Calculated properties

- SrPt2InSn (P4/nmm): r2SCAN meta-GGA wavelength of the dip in R(λ) 620 nm, reflectance at the dip 57 %
- CoRuF6 (P1): r2SCAN+U electron density-of-states effective mass 22 m₀, NC (300 K) 2.7e+21 cm^-3, ΔE to next CB (same spin) 0.01 eV, effective hole mass 39 m₀, m*_DOS,h 26 m₀, effective density of states at the valence band edge at 300 K 3.4e+21 cm^-3
- AgCrSe2 (R3m): r2SCAN meta-GGA mean Ag Bader volume 22.7 Å³, mean Cr Bader volume 10.7 Å³, mean Se Bader volume 25.7 Å³
- C25H35NO4 (P1): r2SCAN+rVV10 Vzz at the N nucleus -8.57 ×10²¹ V/m², N quadrupolar asymmetry parameter ηQ 0.05, N quadrupolar coupling constant CQ (absolute value) 4.24 MHz, max. NQR freq. (N) 3.23 MHz